DFT results

HSE06 ΔSCF run on SiO2 film on the Si(001) substrate, Si atom (bonded to 3 O at 1.64 to 1.65 Å and 1 Si at 2.36 Å; 1.3 Å from the defect's centre; 1.0 Å into the amorphous SiO2 from the interface) at a regular Si-Si bond with added F (charge -1; 0.3 Å into the amorphous SiO2 from the interface) in a stack (remark: atoms' shifts narrowly missed their lab check; one small model of the interface; the passivant doesn't stay bonded at the defect; the frozen core made Si's shifts 12% too large in test molecules) finished: Si 2p core-level shift relative to the same atom in the defect-free structure = -0.50 eV